* HfZrO₄ (hafnium zirconate) (space group Pc, monoclinic), W substitutional on Hf (WHf), polar orthorhombic phase, Hf and Zr in alternate (001) planes, charge 0, spin 1, about C1 symmetry, nucleus: Zr with 7 O at 2.04 to 2.26 Å, 3.44 Å from the atom with the most spin: r²SCAN on HSE06 geometries (remark: hardly checked against measurements for such a metal; the isotropic part is numerically unsure by about 3 MHz; the isotropic part lacks core polarization; in a test radical the isotropic part was over 25% off the all-electron value) isotropic component of the ⁹¹Zr hyperfine tensor -6.04 MHz
* monoclinic zirconium oxide, Cl–Ga complex (ClO–GaZr), charge -1, spin 1/2, on the O site with 3 Zr at a mean 2.09 Å, about C1 symmetry, nucleus: Zr with 6 O at 2.12 to 2.29 Å and 1 Cl at 2.51 Å, with the most spin: PBEsol on HSE06 geometries (remark: hardly checked against measurements for such a metal; this charge is never the stable one; much of the isotropic part may be the PAW potential's error; the isotropic part is numerically unsure by about 3 MHz; the orbital term is left out, and may be large; the isotropic part lacks core polarization) isotropic component of the ⁹¹Zr hyperfine tensor 32.0 MHz
* hexagonal lanthanum(III) oxide, F–Zr complex (FO–ZrLa), charge -1, spin 1/2, on the O site with 6 La at a mean 2.73 Å, about C1 symmetry, nucleus: Zr with 5 O at 2.05 to 2.20 Å, part of the defect, 4.22 Å from the atom with the most spin: r²SCAN on HSE06 geometries (remark: the cell is far too small for this state; the isotropic part is numerically unsure by about 3 MHz; the isotropic part lacks core polarization; in a test radical the isotropic part was over 25% off the all-electron value) isotropic component of the ⁹¹Zr hyperfine tensor 1.12 MHz
* ZrSiO4 (space group I41/amd), Al on Si's site next to a vacancy of O, charge +2, spin 1/2, about C1 symmetry, nucleus: Zr with 8 O at 2.10 to 2.28 Å, 2.24 Å from the atom with the most spin: r²SCAN on HSE06 geometries (remark: the isotropic part is numerically unsure by about 3 MHz; the isotropic part lacks core polarization; in a test radical the isotropic part was over 25% off the all-electron value) isotropic component of the ⁹¹Zr hyperfine tensor 8.59 MHz